Simulation summary

crystal & symmetry & system & functional & remark & result \\
\hline
(CH3)2NNH2(a) → N(CH3)2(a) + NH2(a) on Ir(111) precovered with 2.9 × 10¹⁴ PF3/cm² & - & 1.03 nm² cell & rev-vdW-DF2 & this method missed its lab check on clean surfaces' barriers & activation energy from the adsorbed reactant 0.25 eV; transition-state energy relative to that on the clean surface, both referenced to the gas phase -0.08 eV \\
Ge(100)-(2×1) surface with every surface dimer terminated by one Cl per atom & - & etch step (*Ge)GeCl3 + Br(g) → *Ge• + GeBrCl3(g) (Br• breaking the last Ge-Ge back bond; once the site has reacted with 2 Cl2), A = 1.28 nm² per surface cell & transition-state theory on RPBE//r2SCAN+rVV10 & r2SCAN+rVV10 missed its lab check on barriers; includes the strain of a crowded layer; semilocal DFT tends to lower or remove radicals' barriers; without the halogen atom's spin-orbit coupling & log10 of the reaction rate per free site (s⁻¹) from the gas at 1 Torr and 25 °C -4.3; log10 of the reaction rate per free site (s⁻¹) from the gas at 1 Torr and 250 °C -0.7; log10 of the reaction rate per free site (s⁻¹) from the gas at 1 Torr and 600 °C 1.2 \\
gas-phase dissociation La(NMe2)3 → La(NMe2)2 + NMe2 & - & - & r2SCAN-D4//ωB97X-D3(BJ) & not checked against measurements & dissociation energy at 0 K 3.15 eV \\
(101) surface of α-cristobalite SiO$_2$ with a single-silanol density of 4.9 nm⁻² & - & Si atom (in C6H18SbSi2Zn; bonded to 3 C and Sb; one of 2 alike) of the adsorbed product of the step O-ZnCl* + Sb(SiMe3)3 → O-Zn(Sb(SiMe3)2)* + SiMe3Cl (earlier: ZnCl2 binds at O-H and loses Cl as HCl), θ = 0.61 nm⁻² & r2SCAN+rVV10 & the product may have lower forms & min. Si-C bond distance 1.87 Å; largest bonded Si–C distance 1.88 Å; Si-Sb bond distance 2.59 Å; z coordinate relative to the highest non-hydrogen atom of the slab without adsorbate 2.5 Å \\
diffusion of the Ti vacancy along the coincidence interface of C54 TiSi2(001) with N-terminated wurtzite AlN(000-1) & - & 4:9 surface cell match, 0.1° rotation, AlN strained by 2.5% and 1.9%, a < b < c setting & GGA-PBEsol & the same calculation in r2SCAN missed its lab check; an idealized interface & ΔE$_m$ ([110]) 1.52 eV; in-plane migration barrier perpendicular to [110] 1.52 eV; lowest-direction migration energy relative to bulk -2.32 eV; migration barrier in the easiest direction minus the bulk's, plus the segregation energy -4.26 eV \\
α-Al$_2$O$_3$(0001) surface with 15.3 nm⁻² bridging OH groups & - & one impact of a neutral 25 eV Ar atom, impinging along the normal, aimed 0.1 Å from the highest Al, with the line 1.63 Å from an H atom 0.8 Å over the top and 1.67 Å from an H atom 0.8 Å over the top, surface at 0 K & r2SCAN molecular dynamics & the total energy wasn't well conserved; one trajectory, not a mean & kinetic energy of the atoms remaining in or on the target in the last MD frame (205 fs) 5.77 eV; ΔE$_{pot}$ at end of run (205 fs) 7.04 eV; energy lost to the surrounding solid (modeled as damping) by the end of the simulation at 205 fs 7.51 eV \\
clean monoclinic HfO$_2$(001) surface & - & C atom (bonded to 3 H and Si; one of 2 alike) of intact adsorbed SiMe2(NMe2)2, θ = 0.95 nm⁻² & HSE06 ΔSCF on r2SCAN+rVV10 geometries & its lab check passed, but had no case like this; the surface is metastable, as it has a lower form; a bond of the surface opens & BE(C 1s) relative to E$_{vac}$ of the surface prior to adsorption (single-line experimental calibration) 290.02 eV \\
wurtzite GaN & P63mc & Mn on Ga's site next to P on N's site, charge +1, spin 3/2, about Cs symmetry, nucleus: Ga with 4 N at 1.92 to 1.99 Å, 2.92 Å from the atom with the most spin & HSE & the isotropic part lacks core polarization & A$_{iso}$(⁶⁹Ga) 19.0 MHz; ⁶⁹Ga anisotropic hyperfine parameter b (A∥ = a + 2b) 1.08 MHz \\
β-Si$_3$N$_4$(10$\bar{1}$0) covered with NH$_2$ (4.5 nm⁻²) and NH (4.5 nm⁻²) & - & band of the symmetric N-H stretch of hydrogen-bonded NH2 bonded to Si (4 modes per cell) at the reacting site before the step N-H* + Hf(NMe2)4 → N-Hf(NMe2)3* + HNMe2, A$_{cell}$ = 1.3 nm² & GGA-PBEsol & not checked against measurements; rough, from few k-points & absolute IR intensity A per cell (E ∥ surface, both directions summed) 1100 km/mol \\
monoclinic ZrO2 & P21/c & Ge on Zr's site next to Nb on Zr's site, charge 0, spin 1/2, about C1 symmetry, nucleus: O with 1 Nb at 2.07 Å and 2 Zr at 2.11 to 2.20 Å, 2.6 Å from the atom with the most spin & DD-PBE0 on HSE06 geometries & this charge is never the stable one & isotropic ¹⁷O HFCC -48.7 MHz; ¹⁷O dipolar hyperfine coupling T (A∥ = a$_{iso}$ + 2T) -6.85 MHz; e²qQ/h for ¹⁷O -1.45 MHz; spin-up minus spin-down electron count in the atom's Voronoi cell 0.059 electrons \\
bare θ-TaN(0001), ending in Ta & - & Cl atom (bonded to 3 Ta of the surface) of reacted SiMe3Cl (split into C2H6Si (on Ta), CH3 (on Ta) and Cl (on Ta)), coverage 1.12 per nm² & r2SCAN+rVV10 & the surface is metastable, as it has a lower form; other products may be lower & closest Cl–Ta contact distance to the surface 2.49 Å; longest Cl–Ta bond length to the surface 2.65 Å; z coordinate relative to the highest non-hydrogen atom of the slab without adsorbate 1.9 Å \\
amorphous oxide of In and Ga in the atomic ratio 2:1 & - & Ga atom (neighbours O at 1.83, 1.83, 1.90 and 1.92 Å; nearest metal In at 3.22 Å; 2.23 Å from the defect) at interstitial H (charge +1; as a hydroxyl; nearest metals Ga at 2.2 Å, Ga at 2.5 Å, In at 2.7 Å, In at 2.8 Å and Ga at 2.8 Å) & r²SCAN & such values missed their lab check; a learned potential made the glass & ⁷¹Ga quadrupolar coupling constant C_Q -16.2 MHz; asymmetry parameter of the nuclear quadrupole interaction 0.76 \\
Ca$_2$Pt$_2$Cd & Immm & (101) single crystal, in-plane transport perpendicular to [11$\bar{1}$], fully diffuse surface scattering (p = 0) & r2SCAN + a Boltzmann size-effect model & not checked against measurements; its bulk resistivity comes from a calculation that missed its lab check & resistivity at 295 K for a film thickness of 5 nm 25.2 micro-ohm cm; resistivity at 295 K for a film thickness of 10 nm 18.5 micro-ohm cm; resistivity at 295 K for a film thickness of 20 nm 14.8 micro-ohm cm \\
short-circuited TiN(111)/ZrO$_2$(001)/TiN(111) capacitor with a polar Pca2_1 film and Ti-terminated electrodes & - & 8 cation planes thick, rock-salt TiN strained to fit the film, abrupt single-domain model, polarization counted from cubic fluorite, with 1/2 F added for each outermost cation at its top interface, at the top electrode & RPBE on r2SCAN+rVV10 geometries & the same calculation in r2SCAN+rVV10 missed its lab check; a band edge is near the Fermi level in r2SCAN+rVV10, so carriers may spill into the film; electrons in the film probably pin an interface's barrier; includes any change in the interface's bonding & ferroelectric modulation of the electron barrier height (polarisation away from minus towards the electrode) -0.09 eV \\
bare C54-TiSi2(001) & - & Si atom (in C3H9Si; bonded to 3 C, and to Si and Ti of the surface) of reacted SiMe3(OMe) (split into C3H9Si (on Si and Ti) and CH3O (on Ti)), coverage 0.64 per nm² & r2SCAN ΔSCF on r2SCAN+rVV10 geometries & its lab check passed, but had no case like this; the thin slab distorts; the surface is metastable, as it has a lower form; other products may be lower & E$_B$(Si 2p3/2) (E$_F$ = 0, calibrated to one experimental line) 100.09 eV; ΔBE(Si 2p3/2) vs. the substrate peak 1.12 eV; initial-state part of BE(Si 2p3/2) − BE(substrate Si 2p3/2) 0.32 eV; final-state term of ΔE$_B$(Si 2p3/2) relative to the substrate peak 0.80 eV \\
amorphous oxide of In and Ga in the atomic ratio 1:1 & - & O atom (bonded to 1 In and 2 Ga; 3.18 Å from the defect) at an O vacancy (charge 0; the missing O was bonded to 3 Ga; nearest metals Ga at 1.5 Å, Ga at 1.6 Å, Ga at 2.4 Å, In at 3.4 Å and Ga at 3.4 Å) & LAK on r2SCAN geometries & such values missed their lab check; a learned potential made the glass & electric quadrupole coupling constant C_Q of the O-17 nucleus 3.77 MHz \\